Calculated properties

a-InGaZnO4 (6.9 OH/nm²), C atom (in C3H7AlO; bonded to 3 H and C; one of 2 alike) of the adsorbed product of the step O-H* + O-AlMe(OiPr)* → (O)2Al(OiPr)* + CH4 (earlier: AlMe2(OiPr) monomer binds at O-H and loses Me as CH4), coverage 0.86 per nm² by r2SCAN ΔSCF on r2SCAN+rVV10 geometries (remark: its lab check passed, but had no case like this; one small patch, and a learned potential made the glass; the surface is metastable, as it has a lower form; the product may have lower forms) → C 1s binding energy (referenced to the vacuum level of the adsorbate-free surface, calibrated to one measured line) 289.67 eV
WC (space group P-6m2), Cd migration by the interstitial mechanism by optB86b-vdW on r2SCAN geometries (remark: not checked against measurements) → E_m in the (001) plane 1.52 eV, E_m (3D), upper bound 4.23 eV, dissolution energy of Cd at the rate-limiting saddle point (reference: bulk cadmium) 15.72 eV, energy of the true interstitial relative to the lowest-energy configuration, in which it occupies a host site 0.63 eV, diffusion barrier between interstitial sites, excluding paths that rest on a host atom's site 3.89 eV
(0001)-oriented wurtzite Al0.67Sc0.33N between shorted (110)-oriented molybdenum electrodes, 8 cation planes thick, ordered alloy with zigzag chains of the rarer cation, bcc Mo strained to fit the film, single domain, with Mg in place of all the outermost cations at its top interface, at the bottom electrode by LDA on r2SCAN+rVV10 geometries (remark: the same calculation in r2SCAN+rVV10 missed its lab check; an interface reacted; includes any change in the interface's bonding) → change in electron Schottky barrier height on polarization reversal (P away from minus toward the electrode) -0.45 eV
amorphous ternary oxide containing indium and zinc in a mole ratio of 1 to 1, Zn atom (bonded to 4 O at 1.88 to 2.04 Å), defect-free, quenched sample 7 by r2SCAN (remark: such values missed their lab check; a learned potential made the glass) → ⁶⁷Zn C_Q -19.6 MHz, EFG tensor asymmetry 0.76
hydroxylated rutile SnO2(110), with 4.7 terminal OH and 4.7 bridging OH per nm², reaction O-H* + Sn(dmamp)2 → O-Sn(dmamp)* + Hdmamp (first ligand exchange; dmamp = 1-dimethylamino-2-methyl-2-propoxo), 1.29 nm² cell by r2SCAN+rVV10 (remark: crowded by its periodic images; sensitive to the slab's thickness) → ZPE(TS) − ZPE(adsorbed state) -0.13 eV, zero-point energy correction to the transition-state energy relative to the separated reactants -0.10 eV
Si-H/NH-terminated β-Si3N4(0001) at 6.0 and 6.0 nm⁻² respectively, etch step (*N)2(*NH)SiH + HCl(g) → (*N)(*NH)SiHCl + *NH (HCl breaking the Si-N back bond (to *N)), 1.50 nm² cell by HSE06-D3(BJ)//r2SCAN+rVV10 with a CCSD(T) cluster correction (remark: not checked against measurements) → pre-reaction adsorption energy (negative = favorable) -0.28 eV, reaction energy from separated reactants to product 0.98 eV
the product complex of the gas-phase protolysis Rh(EtCp)(CO)2 + CH3CH2OH → Rh(CH3CH2O)(CO)2 + EtCpH, singlet; EtCpH: 1-ethylcyclopentadiene by PW6B95-D3(BJ)//ωB97X-D3(BJ) (remark: not checked against measurements) → enthalpy minus the summed enthalpies of the isolated reactants, all at 298 K 78.1 kJ/mol
second transition state in the aqueous oxidation of the Si-Si bond of SiH2(NH2)-SiH3 (a cluster model of silicon-rich nitride) by peracetic acid, 3 further explicit waters, etchant at 1 mol/L, multistep oxidation; at this point: 2 Si-O bonds form, Si-Si breaks and O-O breaks by B3LYP-D4/C-PCM → Si–Si_LG distance (LG: leaving group) 2.466 Å, magnitude of the imaginary frequency ν‡ 503 cm^-1, interatomic distance r(Si-O) for the developing bond 2.901 Å, angle between the incoming and leaving groups at the reaction center 98 °
amorphous Al2O3 film on amorphous InGa3Zn2O8, added O atom (bonded to 1 O at 1.46 Å and 3 Al at 2.05 to 2.12 Å; 2.9 Å into the amorphous Al2O3 from the interface) at interstitial O (charge 0; 2.9 Å into the amorphous Al2O3 from the interface) in a stack by HSE06 ΔSCF (remark: atoms' shifts narrowly missed their lab check; one small model of the interface; includes a wider rearrangement of the stack) → oxygen 1s binding energy minus its average over the interior of the amorphous Al2O3 lacking the defect 1.63 eV
InP (space group F-43m), ordered alloy with Be on 1 of 8 In sites, neutral In7BeP8 cell of symmetry F-43m, in shear on (111) along [11-2], other stresses relaxed by RPBE → shear stress based on instantaneous area at a shear strain γ of 21% 3.47 GPa, shear stress based on instantaneous area at a shear strain γ of 24.5% 3.80 GPa, shear stress based on instantaneous area at a shear strain γ of 28% 4.07 GPa, shear stress based on instantaneous area at a shear strain γ of 31.5% 4.27 GPa, shear stress based on instantaneous area at a shear strain γ of 35% 4.45 GPa, shear stress based on instantaneous area at a shear strain γ of 38.5% 4.55 GPa
N on O's site near the interface of amorphous Al2O3 on amorphous InGaZnO4, 5.2 Å into the amorphous Al2O3 from interface 2, at a site bonded to 3 Al by TASK (remark: one site in one model; a nearby site is lower; a lower state of another sort isn't counted; includes a wider rearrangement of the stack; not converged with the cell's size; an unsure charge correction; the same calculation in HSE06 missed its lab check) → thermodynamic charge-state transition energy (+4/0) measured from the valence band top of amorphous InGaZnO4 1.40 eV
otherwise uncovered AlAs(110), reaction AsH3(g) + Cl* → AsH2* + HCl(g) (exchange with a surface group; the molecule's H atom bonds to the surface group's Cl atom, and the rest of the molecule stays on the surface) at a surface Al atom, a neighbouring As bears H, 1.36 nm² cell by r2SCAN+rVV10 (remark: its k-points omit Γ, so the gap may be too wide) → calculated pre-reaction bandgap of the thin slab with surface states included 1.91 eV, calculated E_gap (thin slab, incl. surface states, after reaction, any gas product removed) 1.68 eV
H transfer to the surface (SiH2Cl2* → SiHCl2* + H*) on the Si-terminated NbSi2(10-12) slab with a preadsorbed Cl layer of 9.1 atoms nm⁻², 1.53 nm² cell by harmonic transition-state theory on RPBE//rev-vdW-DF2 (remark: the layer has a lower arrangement that the search missed; the surface itself rearranges; counts from the reactant's rearranged layer; the top may be too high, as its layer is in a higher form than the reactant's; the search may have missed a lower arrangement of the layer; may include a further rebuilding of the surface; the barrier may be far too high, as the top wasn't joined to the reactant; any barrier to entering the layer is left out; no saddle, as the path falls straight to the products) → base-10 logarithm of the reaction probability per incident gas molecule at 300 °C, if not blocked by the layer -26.6
bare cubic TaN(100), distorted, Ga atom (bonded to 3 C, and to N of the surface) of intact adsorbed GaEt3, coverage 0.65 per nm² by r2SCAN ΔSCF on r2SCAN+rVV10 geometries (remark: its lab check passed, but had no case like this; the thin slab distorts; the surface is metastable, as it has a lower form; the slab is probably too thin, so it may be 0.4 eV off; its calibration, in a metal, may not carry over) → Ga 2p3/2 BE (vs. E_F, one-point calibration to experiment) 1117.11 eV
interstitial chlorine near the interface between amorphous HfO2 and the underlying amorphous InGaZn4O7, 3.2 Å into the amorphous InGaZn4O7 from interface 2, bonded to 3 Hf + 1 In + 1 Zn at charge +3, bonded to 2 Zn at charge -1 by r2SCAN (remark: one site in one model; includes a wider rearrangement of the stack; involves a charge at which the stack's own anions bond to each other; not converged with the cell's size; its depth differs with its charge; the same calculation in HSE06 missed its lab check) → U_eff = E(q+1) + E(q−1) − 2E(q) at q = +1 0.63 eV
a-Ta2O5 (4.7 OH/nm²), surface Ta atom (bonded to 6 O; 3.8 Å below the adsorbate-free surface's top heavy atom) beside the adsorbed product of the step O-H* + O-Ta(NtBu)(NEt2)2* → (O)2Ta(NtBu)(NEt2)* + HNEt2 (earlier: Ta(NtBu)(NEt2)3 binds at O-H and loses NEt2 as HNEt2), coverage 0.79 per nm² by r2SCAN ΔSCF on r2SCAN+rVV10 geometries (remark: its lab check passed, but had no case like this; one small patch, and a learned potential made the glass; the surface is metastable, as it has a lower form; the product may have lower forms; less sure for a transition metal in a compound) → Ta 4f7/2 binding energy shift relative to the substrate peak -0.06 eV, Ta 4f7/2 core-level shift excluding final-state screening, relative to the same line of the substrate -0.10 eV, final-state contribution to the Ta 4f7/2 core-level shift relative to the substrate peak 0.04 eV
reaction MoO2(acac)2* → MoO2(acac)* + acac* on Mo(321) precovered with 9.0 NH per nm², 1.67 nm² cell, acac: acetylacetonate by harmonic transition-state theory on r2SCAN+rVV10//rev-vdW-DF2 (remark: the same calculation in rev-vdW-DF2 missed its lab check on clean surfaces' barriers; the layer rearranges into a higher form than its reference, and a lower one may exist; the barrier may be far too high, as the path may not begin at the reactant's lowest pose; the surface itself rearranges; the search may have missed a lower arrangement of the layer; only an estimate, as no saddle converged; may be too fast, as any rise to the separated fragments isn't counted) → log10 k_fwd (s⁻¹) at 200 °C -1.6, log10 k_fwd (s⁻¹) at 300 °C 1.0, log10 k_fwd (s⁻¹) at 400 °C 2.9
reaction HfH(cyclo[CCHCHCHCH])Cl* → Hf(cyclo[CCHCHCHCH])Cl* + H* on Hf/N-terminated HfN(100) by harmonic transition-state theory on RPBE//rev-vdW-DF2 → log10 k_fwd (s⁻¹) at 200 °C 2.1, log10 k_fwd (s⁻¹) at 300 °C 4.1, log10 k_fwd (s⁻¹) at 400 °C 5.5, log10 of the reverse rate coefficient in s⁻¹ per surface site at 300 °C, for unit coverages of the reacting species 8.7
amorphous ternary oxide containing gallium and zinc in a mole ratio of 1 to 5, O atom (of a hydroxyl; neighbours Zn at 1.98 Å (which has 4 O), Zn at 2.02 Å (4 O), Zn at 2.03 Å (4 O); H at 1.008 Å; 1.01 Å from the defect) at interstitial H (charge +1; as a hydroxyl; nearest metals Zn at 2.4 Å, Zn at 2.5 Å, Zn at 2.5 Å, Zn at 2.6 Å and Zn at 2.6 Å) by LAK on r2SCAN geometries (remark: such values missed their lab check; a learned potential made the glass) → ¹⁷O QCC (C_Q) -4.37 MHz, EFG tensor asymmetry 0.68
reaction AlCpCl* → Al(Cp)* + Cl* on Al/Cu-terminated θ-CuAl2(101) by r2SCAN+rVV10//rev-vdW-DF2 (remark: this method puts whole depositions too far uphill) → ΔE of reaction with adsorbates at infinite separation -0.16 eV
the gas-phase silylation ScCl3 + Si2Cl6 → Sc(SiCl3)Cl2 + SiCl4 by transition-state theory with Eckart tunneling on r2SCAN-D4//ωB97X-D3(BJ) (remark: not checked against measurements) → log10 of the bimolecular rate constant in cm³/(molecule·s) at 100 °C (high-pressure limit) -26.0, log10 of the bimolecular rate constant in cm³/(molecule·s) at 200 °C (high-pressure limit) -23.8, log10 of the bimolecular rate constant in cm³/(molecule·s) at 300 °C (high-pressure limit) -22.3, log10 of the bimolecular rate constant in cm³/(molecule·s) at 400 °C (high-pressure limit) -21.2
an extra Co atom in amorphous GeSe, charge 0, mean over cells' lowest sites by DD-PBE0 on r2SCAN geometries (remark: not checked against measurements; a learned potential made the glass; an electronic state is unsure) → formation energy with μ_Co set to the energy of an isolated Co atom -4.41 eV
Si2Cl6 adsorbed on Si-terminated NiSi2(111) precovered with 15.6 Ni per nm², 1.15 nm² cell by rev-vdW-DF2 → net charge of the adsorbed species by Bader analysis -0.09 e, adsorption-induced work function change -0.75 eV, ω_max of the adsorbate (harmonic) 574 cm^-1
cubic GaAl3P4 (space group P-43m), Ca atom occupying a Ga lattice site, an ordered alloy by r2SCAN with HSE06 band edges (remark: a further charge may be stable; this method missed its lab check) → highest thermodynamically stable charge state 0.00 e, lower limit of the stable charge states -1 e